aqueous cleavage of the Si-O bond of Si(OH)2-O in the ring Si(OH)2O(SiH2O)4 (a cluster model of SiO2) by acid hydrolysis with H3O⁺, associative pathway, 3 additional explicit waters, etchant concentration 1 mol/L | ωB97M-V/C-PCM//B3LYP-D4 (remark: this method missed its lab check; probably too high, as the hydronium must stay beside the bond) | G(product complex) − G(separated reactants) at 25 °C: 61.6 kJ/mol
the aqueous cleavage of the Si-N bond of Si(OH)3-N(SiH3)2 (a cluster model of silicon nitride) by water (helped by H2SO4), 3 further explicit waters, etchant at 1 mol/L, its parts already together, associative path | r²SCAN-D4/SMD//B3LYP-D4 (remark: this method missed its lab check) | G(product complex) − G(separated reactants) at 25 °C: -8.0 kJ/mol
the aqueous cleavage of the In-As bond of In(OH)2(H2O)-AsH2 (a cluster model of InAs) by HBr, 3 further explicit waters, etchant at 1 mol/L, its parts already together, a path on which the metal first binds the new group | PBE0-D3(BJ)/SMD//B3LYP-D4 (remark: this method missed its lab check; includes the metal's uptake of water; the metal may hold too few waters) | G(product complex) − G(separated reactants) at 25 °C: -12.0 kJ/mol
aqueous cleavage of the Si-Si bond of SiH2-SiH2 in the ring SiH2(SiH2)4 (a cluster model of amorphous silicon) by F⁻, associative pathway, 3 additional explicit waters, etchant concentration 1 mol/L | LC-ωPBE-D3(BJ)/SMD//B3LYP-D4 (remark: this method missed its lab check) | G(product complex) − G(separated reactants) at 25 °C: -23.5 kJ/mol
splitting of Si(OSiH$_3$)F$_2$-OSiH$_3$ (model cluster for SiO$_2$) at its Si–O bond by the HF$_2$⁻ anion together with the NH$_4$⁺ cation in aqueous medium, associative route in 1 M pre-associated etchant with 3 extra explicit solvent waters | LC-ωPBE-D3(BJ)/SMD//B3LYP-D4 (remark: this method missed its lab check) | G(product complex) − G(separated reactants) at 25 °C: 0.9 kJ/mol
silicon nitride wet-etch step in which H2O cleaves the Si-N bond of the model cluster Si(NH$_2$)(OH)$_2$-NHSiH$_3$ in aqueous solution, model with 3 extra explicit waters, reacting associatively in pure water | PBE0-D3(BJ)/SMD//B3LYP-D4 (remark: this method missed its lab check) | G(product complex) − G(separated reactants) at 25 °C: -30.6 kJ/mol
ethylenediamine-promoted hydrolytic cleavage of the Si–N bond of Si(NH$_2$)$_3$-N(SiH$_3$)$_2$ (a cluster representing silicon nitride) in water, associative pathway, 3 additional explicit waters, etchant concentration 1 mol/L | ωB97M-V/C-PCM//B3LYP-D4 (remark: this method missed its lab check) | G(product complex) − G(separated reactants) at 25 °C: -3.3 kJ/mol
F⁻-promoted aqueous Si-Si hydrolysis in Si(SiH$_3$)(OH)$_2$-SiH$_3$ (Si cluster model), associative pathway, 3 additional explicit waters, etchant concentration 1 mol/L | ωB97M-V/SMD//B3LYP-D4 (remark: this method missed its lab check) | G(product complex) − G(separated reactants) at 25 °C: -103.4 kJ/mol
HCl attack on an Al(OH)$_2$(H$_2$O)-SbH$_2$ cluster representing AlSb with Al–Sb bond rupture in aqueous medium, 3 extra explicit H2O, [preassociated etchant] = 1 M, via initial coordination of the entering group to the metal | PBE0-D3(BJ)/SMD//B3LYP-D4 (remark: this method missed its lab check; includes the metal's uptake of water; the metal may hold too few waters) | G(product complex) − G(separated reactants) at 25 °C: -82.3 kJ/mol
aqueous-phase Si–O bond scission in the SiO$_2$ cluster model Si(OH)$_2$F-OSi(OH)$_3$ by CH3COOH, associative pathway, 3 additional explicit waters, etchant concentration 1 mol/L | ωB97M-V/C-PCM//B3LYP-D4 (remark: this method missed its lab check) | G(product complex) − G(separated reactants) at 25 °C: 45.9 kJ/mol
HF-promoted aqueous hydrolysis of SiCl$_2$(OH)-Cl at the Si-Cl bond, associative pathway, 3 additional explicit waters, etchant concentration 1 mol/L | LC-ωPBE-D3(BJ)/SMD//B3LYP-D4 (remark: this method missed its lab check) | G(product complex) − G(separated reactants) at 25 °C: -13.2 kJ/mol
aqueous-phase B–O bond scission by H2O in the B(OH)$_2$–OSi(OH)$_3$ cluster model of borosilicate glass, model with 3 extra explicit waters, reacting associatively in pure water | ωB97M-V/SMD//B3LYP-D4 (remark: this method missed its lab check) | G(product complex) − G(separated reactants) at 25 °C: 14.0 kJ/mol
H$_2$PO$_4$⁻-induced splitting of In(OH)$_2$(H$_2$O)-OIn(OH)$_2$(H$_2$O) (In$_2$O$_3$ model cluster) at its In–O bond under aqueous conditions, microsolvated by 3 extra waters, 1 mol/L etchant, metal binds the entering ligand first | ωB97M-V/SMD//B3LYP-D4 (remark: this method missed its lab check; includes the metal's uptake of water; the metal may hold too few waters; forms with a further bridge, which can be much lower, were left out) | G(product complex) − G(separated reactants) at 25 °C: -50.2 kJ/mol
the aqueous oxidation of the Si-Sn bond of Si(OH)3-SnH3 (a cluster model of SiGeSn) by peracetic acid, 3 further explicit waters, etchant at 1 mol/L, multistep oxidation | ωB97M-V/C-PCM//B3LYP-D4 (remark: this method missed its lab check) | G(product complex) − G(separated reactants) at 25 °C: -447.3 kJ/mol
the aqueous cleavage of the Si-O bond of Si(OSiH3)2(OH)-OSiH3 (a cluster model of SiO2) by HF2⁻ with NH4⁺, 3 further explicit waters, etchant at 1 mol/L, its parts already together, associative path | PBE0-D3(BJ)/SMD//B3LYP-D4 (remark: this method missed its lab check) | G(product complex) − G(separated reactants) at 25 °C: 20.8 kJ/mol
aqueous reaction Si(OH)$_3$-NHSiH$_3$ + HF$_2$⁻ (Si–N scission, SiN_x cluster model), associative pathway, 3 additional explicit waters, etchant concentration 1 mol/L | ωB97M-V/SMD//B3LYP-D4 (remark: this method missed its lab check) | G(product complex) − G(separated reactants) at 25 °C: -34.7 kJ/mol
Si-Si cleavage reaction between F⁻(aq) and the Si(SiH$_3$)(OH)$_2$-SiH$_3$ cluster model of silicon, associative pathway, 3 additional explicit waters, etchant concentration 1 mol/L | DLPNO-CCSD(T)/CBS//B3LYP-D4 plus ωB97M-V/SMD solvation (remark: this method missed its lab check) | G(product complex) − G(separated reactants) at 25 °C: -85.3 kJ/mol
aqueous cleavage of the Si-O bond of Si(OH)2-O in the ring Si(OH)2O(Si(OH)2O)3 (a cluster model of SiO2) by water, model with 3 extra explicit waters, reacting associatively in pure water | ωB97M-V/SMD//B3LYP-D4 (remark: this method missed its lab check) | G(product complex) − G(separated reactants) at 25 °C: 7.2 kJ/mol
the aqueous cleavage of the Si-Si bond of Si(OH)3-SiH3 (a cluster model of silicon) by F⁻, 4 further explicit waters, etchant at 1 mol/L, associative path | PBE0-D3(BJ)/SMD//B3LYP-D4 (remark: this method missed its lab check) | G(product complex) − G(separated reactants) at 25 °C: -79.1 kJ/mol
the aqueous cleavage of the Si-Si bond of Si(OH)-Si across the dimer of a nine-atom cage cut from Si(100) and capped with H (a cluster model of silicon) by HF2⁻, 3 further explicit waters, etchant at 1 mol/L, associative path | r²SCAN-D4/SMD//B3LYP-D4 (remark: this method missed its lab check) | G(product complex) − G(separated reactants) at 25 °C: -74.3 kJ/mol
aqueous Si–N bond cleavage in Si(NHSiH$_3$)$_2$(NH$_2$)-NH$_2$ (Si3N4 cluster model) by H2O with the assistance of H$_3$PO$_4$, associative pathway, 3 additional explicit waters, etchant concentration 1 mol/L | ωB97M-V/C-PCM//B3LYP-D4 (remark: this method missed its lab check) | G(product complex) − G(separated reactants) at 25 °C: -56.7 kJ/mol
reaction SiH$_2$(OH)-Si(OH)$_3$ + H2O (Si-Si cleavage, aqueous, Si cluster model), model with 3 extra explicit waters, reacting associatively in pure water | ωB97M-V/SMD//B3LYP-D4 (remark: this method missed its lab check) | G(product complex) − G(separated reactants) at 25 °C: -112.8 kJ/mol
Si–Si backbond cleavage by aqueous OH⁻ at Si(OH)-Si in the H-terminated Si9 dimer cluster model of Si(100), associative pathway, 3 additional explicit waters, etchant concentration 1 mol/L | ωB97M-V/SMD//B3LYP-D4 (remark: this method missed its lab check) | G(product complex) − G(separated reactants) at 25 °C: -100.8 kJ/mol
reaction of HF$_2$⁻ with Ge(OSiH$_3$)$_3$-SiH$_3$ in water, breaking the Ge–Si bond (cluster model of native-oxide-covered SiGe), associative pathway, 3 additional explicit waters, etchant concentration 1 mol/L | PBE0-D3(BJ)/SMD//B3LYP-D4 (remark: this method missed its lab check) | G(product complex) − G(separated reactants) at 25 °C: -1.5 kJ/mol
the aqueous cleavage of the Si-H bond of Si(SiH3)F2-H (a cluster model of silicon) by HF2⁻, 3 further explicit waters, etchant at 1 mol/L, associative path | LC-ωPBE-D3(BJ)/SMD//B3LYP-D4 (remark: this method missed its lab check) | G(product complex) − G(separated reactants) at 25 °C: -105.9 kJ/mol
Si–N scission by HF$_2$⁻(aq) at SiF$_2$-NH in cyclo-SiF$_2$NH(SiH$_2$NH)$_2$ (Si3N4 cluster model), associative pathway, 3 additional explicit waters, etchant concentration 1 mol/L | r²SCAN-D4/SMD//B3LYP-D4 (remark: this method missed its lab check) | G(product complex) − G(separated reactants) at 25 °C: -79.5 kJ/mol
HF$_2$⁻-induced splitting of Si(OSiH$_3$)(OH)$_2$-OH (SiO$_2$ model cluster) at its Si–O bond under aqueous conditions, associative pathway, 3 additional explicit waters, etchant concentration 1 mol/L | ωB97M-V/SMD//B3LYP-D4 (remark: this method missed its lab check) | G(product complex) − G(separated reactants) at 25 °C: 0.8 kJ/mol
the aqueous cleavage of the Si-C bond of SiF3-CH3 (a cluster model of a low-k organosilicate) by NH2O⁻, 3 further explicit waters, etchant at 1 mol/L, associative path | r²SCAN-D4/SMD//B3LYP-D4 (remark: this method missed its lab check) | G(product complex) − G(separated reactants) at 25 °C: -141.8 kJ/mol
cleavage of the Al–O bond by H$_2$O$_2$ (O–O bond retained) in water for the AlF$_2$(H$_2$O)-OAl(OH)$_2$(H$_2$O) cluster model of Al$_2$O$_3$, microsolvated by 3 extra waters, 1 mol/L etchant, metal binds the entering ligand first | r²SCAN-D4/SMD//B3LYP-D4 (remark: this method missed its lab check; includes the metal's uptake of water; the metal may hold too few waters; forms with a further bridge, which can be much lower, were left out) | G(product complex) − G(separated reactants) at 25 °C: -4.2 kJ/mol
cleavage of the In–O bond by H$_2$O$_2$ (O–O bond retained) in water for the In(OH)$_2$(H$_2$O)-OIn(OH)$_2$(H$_2$O) cluster model of In$_2$O$_3$, microsolvated by 3 extra waters, 1 mol/L etchant, metal binds the entering ligand first | ωB97M-V/SMD//B3LYP-D4 (remark: this method missed its lab check; includes the metal's uptake of water; the metal may hold too few waters; forms with a further bridge, which can be much lower, were left out) | G(product complex) − G(separated reactants) at 25 °C: -4.9 kJ/mol
aqueous-phase Si–N bond cleavage by H2O, aided by H$_3$PO$_4$, in the SiO_xN_y model cluster Si(OSiH$_3$)$_2$(NH$_2$)-NHSiH$_3$, associative pathway, 3 additional explicit waters, etchant concentration 1 mol/L | ωB97M-V/C-PCM//B3LYP-D4 (remark: this method missed its lab check) | G(product complex) − G(separated reactants) at 25 °C: -12.2 kJ/mol
reaction in which H$_2$O$_2$ in water oxidizes the germanium–silicon bond of the SiGe model cluster Ge(SiH$_3$)$_2$(OH)-SiH$_3$, 3 extra explicit H2O, [etchant] = 1 M, multistep oxidation pathway | r²SCAN-D4/SMD//B3LYP-D4 (remark: this method missed its lab check) | G(product complex) − G(separated reactants) at 25 °C: -418.7 kJ/mol